Computed values

- In(101)–HfO$_2$(101) (tetragonal zirconia type) interface: r²SCAN+rVV10 metal–substrate distance 2.48 Å
- Cd(0001)–scheelite-type PbWO$_4$(001) interface: r²SCAN+rVV10 metal–substrate distance 2.73 Å
- RuAl(110)–ZrO$_2$(001) (tetragonal zirconia type) interface: r²SCAN+rVV10 metal–substrate distance 1.64 Å
- Pd(111) on NaF(001) (rock salt structure): r²SCAN+rVV10 metal–substrate distance 2.72 Å
- Pd(001) on SnO2(101) (rutile structure): r²SCAN+rVV10 metal–substrate distance 1.66 Å
- TiAl(101)–orthorhombic perovskite-type YAlO$_3$(100) interface: r²SCAN+rVV10 metal–substrate distance 1.71 Å
- Pb(001) on ZrO2(001) (baddeleyite structure): r²SCAN+rVV10 metal–substrate distance 2.39 Å
- Mo(110)–Ca-terminated orthorhombic perovskite-type CaZrO$_3$(010) interface: r²SCAN+rVV10 metal–substrate distance 2.36 Å
- Hf(0001)–HfO$_2$(100) (polar orthorhombic hafnia type) interface: r²SCAN+rVV10 metal–substrate distance 1.41 Å
- Fe(110) on NaTaO3(001) (orthorhombic perovskite structure): r²SCAN+rVV10 metal–substrate distance 1.43 Å
- Ir(001)–rutile-type SnO$_2$(100) interface: r²SCAN+rVV10 metal–substrate distance 1.58 Å
- Cr(110) on SiO2(0001) (quartz structure): r²SCAN+rVV10 metal–substrate distance 3.29 Å
- Cu(111)–wurtzite-type BeO(10$\bar{1}$0) interface: r²SCAN+rVV10 metal–substrate distance 2.31 Å
- Cu(111)–TiO$_2$(101) (anatase type) interface: r²SCAN+rVV10 metal–substrate distance 1.99 Å
- Ir(111) on ZnO(11−20) (wurtzite structure): r²SCAN+rVV10 metal–substrate distance 2.13 Å
- In(101)–trigonal boria-type B$_2$O$_3$(01$\bar{1}$1) interface: r²SCAN+rVV10 metal–substrate distance 3.03 Å
- Ta(110) on ZrO2(101) (tetragonal zirconia structure): r²SCAN+rVV10 metal–substrate distance 1.30 Å
- Fe(110)–TiO$_2$(100) (rutile type) interface: r²SCAN+rVV10 metal–substrate distance 1.38 Å
- Rh(111)–wolframite-type InTaO$_4$(010) interface: r²SCAN+rVV10 metal–substrate distance 2.13 Å
- Cu(001) on Sb2O3(100) (valentinite structure): r²SCAN+rVV10 metal–substrate distance 2.27 Å
- Ni(111) on Nb2O5(111) (B-type pentoxide structure): r²SCAN+rVV10 metal–substrate distance 1.58 Å
- Au(111)–SrO-terminated cubic perovskite-type SrTiO$_3$(001) interface: r²SCAN+rVV10 metal–substrate distance 2.75 Å
- Ir(001)–orthorhombic perovskite-type NaTaO$_3$(010) interface: r²SCAN+rVV10 metal–substrate distance 2.49 Å
- Zn(0001)–Al$_2$O$_3$(11$\bar{2}$0) (corundum type) interface: r²SCAN+rVV10 metal–substrate distance 2.27 Å
- Ti(0001) on BaF2(110) (fluorite structure): r²SCAN+rVV10 metal–substrate distance 2.25 Å
- Rh(001) on MgO(001) (rock salt structure): r²SCAN+rVV10 metal–substrate distance 2.46 Å
- W(110)–B-type pentoxide-type Nb$_2$O$_5$(100) interface: r²SCAN+rVV10 metal–substrate distance 1.45 Å
- Ru(0001)–zircon-type ScPO$_4$(100) interface: r²SCAN+rVV10 metal–substrate distance 2.05 Å
- CuPd(110)–Ca-terminated orthorhombic perovskite-type CaTiO$_3$(010) interface: r²SCAN+rVV10 metal–substrate distance 2.33 Å
- RuAl(110) on MgO(001) (rock salt structure): r²SCAN+rVV10 metal–substrate distance 2.59 Å
- Ru(0001)–BaO-terminated cubic perovskite-type BaSnO$_3$(001) interface: r²SCAN+rVV10 metal–substrate distance 2.53 Å
- CuZn(110)–scheelite-type PbWO$_4$(001) interface: r²SCAN+rVV10 metal–substrate distance 2.46 Å